Simulation summary

According to DFT (PBEsol), BaCuCrAs2 (space group I-4m2) (uud state) has an average nearest-neighbor distance ⟨d$_{NN}$⟩ of 2.629 Å.
According to r2SCAN meta-GGA, Cd$_{7}$Se$_{3}$Te$_{4}$ (space group R3m) ([1-100], [0001] shear strain component = +3.6%) has an average nearest-neighbor distance ⟨d$_{NN}$⟩ of 2.727 Å, a minimum first-shell coordination distance d$_{min}$ of Te of 2.797 Å and a d$_{max}$ from Te to its first coordination shell of 2.840 Å.
At the DFT (PBEsol) level, V$_{2}$Fe (space group P-3m1) (in the V$_{2}$Ru lattice) shows an average nearest-neighbor distance ⟨d$_{NN}$⟩ of 2.531 Å and a Fe-site bond length averaged over the 14 nearest neighbours of 2.738 Å.
According to r2SCAN+rVV10, In$_{2}$ZrCl$_{6}$ (space group P-3m1) (in the In$_{2}$TiCl$_{6}$ lattice) has an average nearest-neighbor distance ⟨d$_{NN}$⟩ of 2.646 Å and a Zr-site bond length averaged over the 6 nearest neighbours of 2.452 Å.
At the DFT (PBEsol) level, BaCuSeF (space group P4/nmm) (in the BaCuTeF lattice) shows an average nearest-neighbor distance ⟨d$_{NN}$⟩ of 2.623 Å and a Se-site bond length averaged over the 4 nearest neighbours of 2.564 Å.
At the r2SCAN meta-GGA level, Cd$_{2}$SnGeP$_{4}$ (space group Ama2) (in the Cd$_{2}$SnGeAs$_{4}$ lattice) shows an average nearest-neighbor distance ⟨d$_{NN}$⟩ of 2.489 Å and a P-site bond length averaged over the 4 nearest neighbours of 2.607 Å.
At the HSE06 hybrid DFT level, Tl2SeCl4Br2 (space group I4/mmm) (+3% biaxial strain in the (001) plane, other dimensions held) shows an average nearest-neighbor distance ⟨d$_{NN}$⟩ of 2.723 Å, a minimum first-shell coordination distance d$_{min}$ of Se of 2.399 Å and a d$_{max}$ from Se to its first coordination shell of 2.564 Å.
According to DFT (PBEsol), Mn$_{3}$Ge (space group Pm-3m) ([001], [110] shear strain component = +4.5%) has an average nearest-neighbor distance ⟨d$_{NN}$⟩ of 2.500 Å, a minimum first-shell coordination distance d$_{min}$ of Ge of 2.500 Å and a d$_{max}$ from Ge to its first coordination shell of 2.581 Å.
According to DFT (PBEsol), Ca2NCl (space group R-3m) (+4.5% shear strain between [1-100] and [11-20]) has an average nearest-neighbor distance ⟨d$_{NN}$⟩ of 2.510 Å, a minimum first-shell coordination distance d$_{min}$ of Cl of 2.898 Å and a d$_{max}$ from Cl to its first coordination shell of 2.948 Å.
According to HSE06 hybrid DFT, MgCdSe2 (space group P-4m2) (on the lattice of MgCdS2) has an average nearest-neighbor distance ⟨d$_{NN}$⟩ of 2.487 Å and a Se-site bond length averaged over the 4 nearest neighbours of 2.500 Å.
At the r2SCAN+rVV10 level, SnGeSSe (space group Pm) ([100], [001] shear strain component = +0.75%) shows an average nearest-neighbor distance ⟨d$_{NN}$⟩ of 2.565 Å, a minimum first-shell coordination distance d$_{min}$ of Se of 2.560 Å and a d$_{max}$ from Se to its first coordination shell of 3.440 Å.
According to r2SCAN meta-GGA, SrAl$_{2}$TiO$_{6}$ (space group R32) (in the SrAl$_{2}$ZrO$_{6}$ lattice) has an average nearest-neighbor distance ⟨d$_{NN}$⟩ of 1.921 Å and a Ti-site bond length averaged over the 3 nearest neighbours of 1.925 Å.
At the r2SCAN meta-GGA level, CuTa$_{2}$O$_{6}$ (space group P4$_{2}$/mnm) (-4.5% strain along [110], no Poisson relaxation) shows an average nearest-neighbor distance ⟨d$_{NN}$⟩ of 1.957 Å, a minimum first-shell coordination distance d$_{min}$ of Cu of 1.937 Å and a d$_{max}$ from Cu to its first coordination shell of 2.140 Å.
At the DFT (PBEsol) level, AuHg$_{4}$ (space group I4/mmm) (in the AuAg$_{4}$ lattice) shows an average nearest-neighbor distance ⟨d$_{NN}$⟩ of 2.834 Å and a Hg-site bond length averaged over the 12 nearest neighbours of 2.879 Å.
According to r2SCAN+D3(BJ), MnFeSe$_{2}$ (space group P-4m2) (+3% strain along [001], no Poisson relaxation) has an average nearest-neighbor distance ⟨d$_{NN}$⟩ of 2.402 Å, a minimum first-shell coordination distance d$_{min}$ of Mn of 2.402 Å and a d$_{max}$ from Mn to its first coordination shell of 2.511 Å.
According to DFT (PBEsol), Y$_{3}$Ni$_{2}$MnAl$_{3}$ (space group P-62m) (120° magnetic spiral) has an average nearest-neighbor distance ⟨d$_{NN}$⟩ of 2.692 Å.
At the r2SCAN meta-GGA level, ordered PtGe$_{0.5}$Si$_{0.5}$ (space group P4/nmm) (in the Ni$_{2}$GeSi lattice) shows an average nearest-neighbor distance ⟨d$_{NN}$⟩ of 2.318 Å and a Pt-site bond length averaged over the 10 nearest neighbours of 2.543 Å.
According to r2SCAN meta-GGA, Cd$_{2}$Zn$_{2}$STe$_{3}$ (space group R3m) (in the Hg$_{2}$Zn$_{2}$STe$_{3}$ lattice) has an average nearest-neighbor distance ⟨d$_{NN}$⟩ of 2.622 Å and a Cd-site bond length averaged over the 4 nearest neighbours of 2.750 Å.
According to r2SCAN meta-GGA, Mo$_{2}$SnB (space group R3m) (in the Mo$_{2}$SnC lattice) has an average nearest-neighbor distance ⟨d$_{NN}$⟩ of 2.346 Å and a B-site bond length averaged over the 6 nearest neighbours of 2.178 Å.
According to r2SCAN meta-GGA, CuFe$_{2}$IO$_{6}$ (space group R3) (in the CuNi$_{2}$IO$_{6}$ lattice) has an average nearest-neighbor distance ⟨d$_{NN}$⟩ of 1.957 Å and a Fe-site bond length averaged over the 6 nearest neighbours of 2.028 Å.
At the r2SCAN meta-GGA level, ordered CaSi$_{0.25}$Ge$_{0.75}$ (space group Cm) (in the Sr$_{4}$SiGe$_{3}$ lattice) shows an average nearest-neighbor distance ⟨d$_{NN}$⟩ of 2.932 Å and a Ca-site bond length averaged over the 15 nearest neighbours of 3.689 Å.
At the r2SCAN meta-GGA level, a sheet of NbSnSe4 (+3% biaxial strain in its plane) shows an average nearest-neighbor distance ⟨d$_{NN}$⟩ of 2.644 Å, a geometric thickness (center to center of the outermost atoms) of 3.000 Å, a minimum first-shell coordination distance d$_{min}$ of Sn of 2.761 Å and a d$_{max}$ from Sn to its first coordination shell of 2.820 Å.
At the HSE06 hybrid DFT level, AuCuO (space group P2$_{1}$/m) ((100) biaxial strain, ε$_{∥}$ = +1%, ε$_{⊥}$ = 0) shows an average nearest-neighbor distance ⟨d$_{NN}$⟩ of 1.940 Å, a minimum first-shell coordination distance d$_{min}$ of O of 1.873 Å and a d$_{max}$ from O to its first coordination shell of 2.073 Å.
According to r2SCAN meta-GGA, WO$_{2}$ (space group Pbcn) (in the SnO$_{2}$ lattice) has an average nearest-neighbor distance ⟨d$_{NN}$⟩ of 2.031 Å and a W-site bond length averaged over the 6 nearest neighbours of 2.077 Å.
At the rev-vdW-DF2 level, MoReS$_{4}$ (space group P-6m2) (in the MoReSe$_{4}$ lattice) shows an average nearest-neighbor distance ⟨d$_{NN}$⟩ of 2.423 Å and a S-site bond length averaged over the 3 nearest neighbours of 2.423 Å.
At the DFT (PBEsol) level, CaGaAl (space group P6$_{3}$/mmc) (remark: doubtful) shows an average nearest-neighbor distance ⟨d$_{NN}$⟩ of 2.779 Å.
At the HSE06 hybrid DFT level, BaHfAsPO$_{8}$ (space group Cm) ((100) biaxial strain, ε$_{∥}$ = +2.4%, ε$_{⊥}$ = 0) shows an average nearest-neighbor distance ⟨d$_{NN}$⟩ of 1.738 Å, a minimum first-shell coordination distance d$_{min}$ of P of 1.509 Å and a d$_{max}$ from P to its first coordination shell of 1.555 Å.
At the DFT (PBEsol) level, ordered Hf$_{0.5}$Zr$_{0.5}$O$_{2}$ (space group P-4m2) ((001) biaxial strain, ε$_{∥}$ = +2.4%, ε$_{⊥}$ = 0) shows an average nearest-neighbor distance ⟨d$_{NN}$⟩ of 2.087 Å, a minimum first-shell coordination distance d$_{min}$ of Zr of 2.092 Å and a d$_{max}$ from Zr to its first coordination shell of 2.092 Å.
At the r2SCAN meta-GGA level, Au$_{2}$Pd$_{2}$SnBi (space group Cmcm) (in the Au$_{2}$Cu$_{2}$SnBi lattice) shows an average nearest-neighbor distance ⟨d$_{NN}$⟩ of 2.714 Å and a Pd-site bond length averaged over the 12 nearest neighbours of 2.876 Å.
At the r2SCAN meta-GGA level, stannite-type Cu$_{2}$CdSnTe$_{4}$ (+3% strain along [100], no Poisson relaxation) shows an average nearest-neighbor distance ⟨d$_{NN}$⟩ of 2.672 Å, a minimum first-shell coordination distance d$_{min}$ of Te of 2.612 Å and a d$_{max}$ from Te to its first coordination shell of 2.872 Å.
At the r2SCAN meta-GGA level, MoFeIr2 (space group Pmmm) (on the lattice of CrFeIr2) shows an average nearest-neighbor distance ⟨d$_{NN}$⟩ of 2.620 Å and a Mo-site bond length averaged over the 12 nearest neighbours of 2.691 Å.
At the r2SCAN meta-GGA level, Hf2ReRh (space group P4/mmm) (on the lattice of Hf2MnRh) shows an average nearest-neighbor distance ⟨d$_{NN}$⟩ of 2.754 Å and a Re-site bond length averaged over the 8 nearest neighbours of 2.747 Å.